| crystal | space group | system | functional | remark | result |
|---|---|---|---|---|---|
| SiMe3Cl adsorbed on hydroxylated monoclinic ZrO2(001), with 7.5 bridging OH per nm² | - | coverage 0.93 per nm², reacted: split into SiC3H9 (on O) and Cl (on Zr), 1 Si-Cl bond opened | r²SCAN+rVV10 | not checked against measurements; other products may be lower | reactive adsorption energy from the gas (negative if exothermic) -1.33 eV |
| β-Si3N4(0001) (NH2: 6.0 nm⁻², NH: 6.0 nm⁻²) | - | etch step (*N)2(*NH)SiBr + HF(g) + H2O(g) → (*N)2(*NH)SiF + HBr(g) + H2O(g) (HF replacing Br, with H2O as the proton's relay), supercell cross-section 1.50 nm² | r²SCAN+rVV10 | not checked against measurements; a proton is already shared or passed in the adsorbed state | co-adsorption energy of both molecules before reaction (negative if bound) -1.48 eV |
| surface reaction of adsorbed Zr(C2H5)Cl3 with adsorbed H, giving adsorbed ZrCl3 and C2H6, on the Al-terminated (110) face of D0₂₃-type ZrAl3 | - | - | harmonic transition-state theory on optB88-vdW//rev-vdW-DF2 | the same calculation in rev-vdW-DF2 missed its lab check on barriers; the saddle is only one stage's, and another may be higher; DFT didn't follow the whole path | log10 of the forward rate constant in s⁻¹ (200 °C, per site at unit coverages) 4.8; log10 of the forward rate constant in s⁻¹ (300 °C, per site at unit coverages) 6.3; log10 of the forward rate constant in s⁻¹ (400 °C, per site at unit coverages) 7.4; log10 of the backward rate constant in s⁻¹ (300 °C, per site at unit coverages) 6.6 |
| wurtzite AlN | P63mc | Sc on Al's site next to a vacancy of N, charge +2, spin 1/2, about Cs symmetry, nucleus: Al with 3 N at 1.82 to 1.84 Å, 3.43 Å from the atom with the most spin | HSE | the isotropic part lacks core polarization | principal ²⁷Al hyperfine value (smallest in size) -4.45 MHz; principal ²⁷Al hyperfine value (middle in size) -10.0 MHz; principal ²⁷Al hyperfine value (largest in size) -10.0 MHz |
| Si | - | In_Si-Zn_Si associate, spin magnetic moments of 1 and 0 μB in charge states 0 and -1, respectively | DD-r²SCAN | depends on the cell's size | transition level above valence band (0/-1) 0.25 eV; transition level below conduction band (0/-1) 0.90 eV |
| Ga_i near the a-HfO2/a-InGaZn4O7 interface | - | 0.1 Å deep in the amorphous HfO2 measured from interface #2, number of O bonds 5 for charge +3 e and 5 for charge +1 e | r²SCAN | one site in one model; the same calculation in HSE06 missed its lab check | effective correlation energy U (charge +2) -1.84 eV |
| Cu(hfac)(cod) adsorbed on Al-terminated θ-CuAl2(001) precovered with 15.9 Al per nm² | - | 1.83 nm² cell, cod: 1,5-cyclooctadiene, hfac: hexafluoroacetylacetonate | optB88-vdW//rev-vdW-DF2 | the same calculation in rev-vdW-DF2 missed its lab check on clean surfaces; the surface itself rearranges | adsorption energy (negative if bound) -3.26 eV |
| amorphous oxide of Ga and Zn in the atomic ratio 1:2 | - | O atom (bonded to 1 Ga and 3 Zn; 3.22 Å from the defect) at an O vacancy (charge 0; the missing O was bonded to 1 Ga and 3 Zn; nearest metals Zn at 1.5 Å, Ga at 1.7 Å, Zn at 2.2 Å, Zn at 2.2 Å and Zn at 3.3 Å) | HSE06 on r²SCAN geometries | such values missed their lab check; a learned potential made the glass; the sign means little, as η is near 1 | quadrupole coupling C_Q of ¹⁷O 3.94 MHz |